Simulation summary

formula  symmetry  case  method  remark  result
V4NiCoSe8  P-1  under 15 GPa  GGA-PBEsol  -  calculated energy gap 0.00 eV
GaCoPdHf  F-43m  -  PBEsol+SOC  -  electronic DOS in a window of about ±0.2 eV centered on the Fermi energy 0.756 states/eV per atom; maximum spin magnetic moment on a single atom 0.403 μ_B; magnitude of the largest atomic orbital magnetic moment 0.027 μ_B
InSbSSe2  P3m1  uniaxial strain ∥ [11-20]: -0.5%  DFT-LDA  -  CBM effective mass 0.18 m0
CdCa2H6  I4/mmm  -  SCAN+rVV10  -  formation energy from the elements -0.33 eV/atom
PbCa2CuSi2O8  P-3m1  -  BLYP  doubtful: the run may have ended in a false, metastable or unconverged electronic or spin state  magnetization M 0.00 μB per atom
ZnPd2Ag  P4/mmm  P4/mmm before relaxation  DFT-LDA  -  formation energy from the elements -0.36 eV/atom
HfCaSiO5  C2/c  -  GGA-PBEsol  doubtful  harmonic average of the effective mass of holes over crystal directions 1.287 m0
TaWS2Se2  -  sheet  DFT-LDA  -  electronic DOS in a window of about ±0.2 eV centered on the Fermi energy 0.514 states/eV per atom